Simulation summary

Task: estimate the optB88-vdW//r2SCAN+rVV10 result for the reaction [C4H9S]* + TiBr4 → Br* + [C4H9S]TiBr3 at a full inhibitor layer of butanethiol (bound by BuSH → C4H9S* + ½ H2; 5.6 per nm²), less one molecule per cell, on bare TiN(100) surface (A = 1.78 nm² per cell) (remark: not checked against measurements; from a constrained structure, not a true saddle; the reference layer relaxed to a lower form).
Answer: transition-state energy relative to the separated reactants 1.50 eV and activation energy from the adsorbed state 2.11 eV

Q: What does transition-state theory on optB88-vdW//r2SCAN+rVV10 give for the reaction [C2H4S2]H* + HfCl4 → [C2H4S2]HfCl3* + HCl at a full inhibitor layer of 1,2-ethanedithiol (bound by ethanedithiol → C2H5S2* + ½ H2; 6.1 per nm²), less one molecule per cell, on clean Cu(111) surface (1.48 nm² slab cell, gas phase at 10 Pa) (remark: not checked against measurements; from a constrained structure, not a true saddle; the products lie above the transition state; the reference layer relaxed to a lower form; with estimated vibrations)?
A: The activation energy of the reaction from the adsorbed state, from the local Arrhenius slope at 250 °C is 0.93 eV, the log10 of the forward rate constant from the adsorbed state (s⁻¹) at 250 °C is 4.1 and the log10 of the reaction probability at 250 °C is -3.5.

Task: estimate the optB88-vdW//r2SCAN+rVV10 result for the reaction [C4H9S]* + HfCp(OMe)3 → OMe* + [C4H9S]Hf(C5H5)(OMe)2 (HfCp(OMe)3 = (cyclopentadienyl)trimethoxohafnium) at a full inhibitor layer of butanethiol (bound by BuSH + OH* → C4H9S* + H2O; 3.3 per nm²) on amorphous HfO2 with 6.7 OH per nm² (1.19 nm² cell) (remark: not checked against measurements; one patch of a glass that a learned potential made).
Answer: overall reaction energy, separated reactants to separated products 0.14 eV

Q: What does transition-state theory on r2SCAN+rVV10 give for the reaction O-[C10H23Si]* + MoO2Cl2 → O-MoOCl2(O[C10H23Si])* at a full inhibitor layer of (dimethylamino)dimethyl(octyl)silane (bound by SiMe2(nOct)(NMe2) + H* → SiC10H23* + C2H7N; 2.8 per nm²), less one molecule per cell, on a-SiO2 (4.1 OH/nm²) (1.45 nm² slab cell, gas phase at 10 Pa) (remark: not checked against measurements; one patch of a glass that a learned potential made; the reference layer relaxed to a lower form; the slab has a lower form; with estimated vibrations)?
A: The log10 of the frequency factor for reaction of the adsorbed molecule in s⁻¹ at 400 °C is 13.2 and the log10 of the forward rate constant from the adsorbed state (s⁻¹) at 400 °C is 0.0.

Task: estimate the rev-vdW-DF2//r2SCAN+rVV10 result for the reaction Mo(MeCp)(CO)2(NO) → O* + C8H7MoNO2* (Mo(MeCp)(CO)2(NO) = dicarbonyl(methylcyclopentadienyl)(nitrosyl)molybdenum) at a full inhibitor layer of aniline (bound by aniline → C6H6N* + ½ H2; 2.6 per nm²), less one molecule per cell, on clean Mo(110) surface (A = 1.54 nm² per cell) (remark: not checked against measurements).
Answer: transition-state energy relative to the separated reactants -5.62 eV, activation energy from the adsorbed state 0.03 eV, TS energy on the inhibited surface relative to that on the uninhibited surface, each at its best site 0.52 eV and E(adsorbed products) − E(separated reactants) -9.03 eV

Task: estimate the transition-state theory on rev-vdW-DF2//r2SCAN+rVV10 result for the reaction C2F3O2* + H2 → CF3COOH + H* at a full inhibitor layer of CF3COOH (bound by CF3COOH → C2O2F3* + ½ H2; 6.3 per nm²) on clean Ru(0001) surface (1.57 nm² slab cell, gas phase at 10 Pa) (remark: r2SCAN+rVV10 missed its lab check on layers' densities and losses; the loss may only thin the layer).
Answer: lg(r_net / s⁻¹) per site, competing pathways excluded, T = 150 °C -2.6, lg(r_net / s⁻¹) per site, competing pathways excluded, T = 250 °C -1.7, lg(r_net / s⁻¹) per site, competing pathways excluded, T = 350 °C -1.0 and lg(r_net / s⁻¹) per site, competing pathways excluded, T = 450 °C -0.6

Task: estimate the transition-state theory on optB88-vdW//r2SCAN+rVV10 result for the reaction Ru(tmm)(CO)3 → Ru(tmm)(CO)2* + CO (Ru(tmm)(CO)3 = tricarbonyl(trimethylenemethane)ruthenium) at a full inhibitor layer of ethanol (bound by EtOH + OH* → C2H5O* + H2O; 5.7 per nm²) on wurtzite-structure (B4) CoO(0001) with 5.7 bridging OH per nm², standing in for the native oxide of cobalt (1.40 nm² slab cell, gas phase at 10 Pa) (remark: not checked against measurements; from a constrained structure, not a true saddle; the final products' energy is unknown; the inhibitors move aside, over an unknown barrier; this method nearly closes the oxide's gap; with estimated vibrations).
Answer: lg(r_net / s⁻¹) per site, competing pathways excluded, T = 150 °C -43.0, lg(r_net / s⁻¹) per site, competing pathways excluded, T = 250 °C -34.9 and lg(r_net / s⁻¹) per site, competing pathways excluded, T = 350 °C -29.4

Q: What does transition-state theory on ωB97M-V//r2SCAN+rVV10 give for the reaction [C4H9S]* + Hf(NMe2)4 → NMe2* + [C4H9S]Hf(NMe2)3 (Hf(NMe2)4 = tetrakis(dimethylamido)hafnium) at a full inhibitor layer of butanethiol (bound by BuSH + NH2* → C4H9S* + NH3; 3.4 per nm²) on Si(100)-2×1 fully covered by H–Si–Si–NH2 dimers with the same orientation along the row (1.18 nm² slab cell, gas phase at 10 Pa) (remark: not checked against measurements; with estimated vibrations)?
A: The lg(r_net / s⁻¹) per site, competing pathways excluded, T = 150 °C is -22.1, the lg(r_net / s⁻¹) per site, competing pathways excluded, T = 250 °C is -18.9 and the lg(r_net / s⁻¹) per site, competing pathways excluded, T = 350 °C is -16.7.

Q: What does transition-state theory on HSE06-D3(BJ)//r2SCAN+rVV10 give for the reaction N-H* + Hf(NMe2)4 → N-Hf(NMe2)3* + HNMe2 (Hf(NMe2)4 = tetrakis(dimethylamido)hafnium) at a full inhibitor layer of phenol (bound by phenol → C6H5O* + H*; 1.7 per nm²), less one molecule per cell, on non-crystalline Si3N4 with 4.3 surface NH2 and 4.3 surface NH per square nanometer (1.16 nm² slab cell, gas phase at 10 Pa) (remark: not checked against measurements; its edge-sharing tetrahedra may be unusually reactive; one patch of a glass that a learned potential made; the slab has a lower form; with estimated vibrations)?
A: The activation energy of the reaction from the adsorbed state, from the local Arrhenius slope at 250 °C is 0.41 eV, the log10 of the forward rate constant from the adsorbed state (s⁻¹) at 250 °C is 9.2, the log10 of the back-reaction rate constant in s⁻¹ at 250 °C is 8.9 and the log10 of the reaction probability at 250 °C is -2.0.

Q: What does transition-state theory on rev-vdW-DF2//r2SCAN+rVV10 give for the reaction O-H* + MoCl5 → O-MoCl4* + HCl at a full inhibitor layer of acetylacetone (enol) (bound by Hacac + OH* → C5H7O2* + H2O; 3.6 per nm²), less one molecule per cell, on amorphous Al2O3 with 7.2 OH per nm² (1.11 nm² cell, gas at 10 Pa) (remark: not checked against measurements; a product has no bond to the surface, and might desorb; a surface atom is drawn up, over an unknown barrier; from a constrained structure, not a true saddle; one patch of a glass that a learned potential made; the slab has a lower form; the top may be a constrained point on the way into the layer; with estimated vibrations)?
A: The log10 of the back-reaction rate constant in s⁻¹ at 400 °C is 2.6.

Task: estimate the transition-state theory on rev-vdW-DF2//r2SCAN+rVV10 result for the reaction [C6H5N]H* + SiH3(NSi2H6) → [C6H5N]SiH3* + disilazane at a full inhibitor layer of aniline (bound by aniline → C6H6N* + ½ H2; 2.7 per nm²) on clean W(110) surface (1.48 nm² slab cell, gas phase at 10 Pa) (remark: not checked against measurements; from a constrained structure, not a true saddle; with estimated vibrations).
Answer: log10 of the forward rate constant from the adsorbed state (s⁻¹) at 250 °C 4.5

Q: What does transition-state theory on HSE06-D3(BJ)//r2SCAN+rVV10 give for the reaction C5H13O2Si* + H2O → C5H14O3Si + H* at a full inhibitor layer of trimethoxy(propyl)silane (bound by Si(nPr)(OMe)3 + H* → SiC5H13O2* + CH4O; 2.0 per nm²) on a-WO3 with 4.1 OH/nm² (W native oxide model) (1.46 nm² slab cell, gas phase at 10 Pa) (remark: r2SCAN+rVV10 missed its lab check on layers' densities and losses; one patch of a glass that a learned potential made)?
A: The activation energy of the reaction from the adsorbed state, from the local Arrhenius slope at 250 °C is 1.04 eV, the log10 of the forward rate constant from the adsorbed state (s⁻¹) at 250 °C is 0.6, the log10 of the back-reaction rate constant in s⁻¹ at 250 °C is 2.4, the Arrhenius activation energy for desorption of the gaseous product at 250 °C is 1.11 eV, the decadic logarithm of the rate constant for release of the gaseous product from the surface in s⁻¹ at 250 °C is 8.7 and the log10 of the reaction probability at 250 °C is -12.5.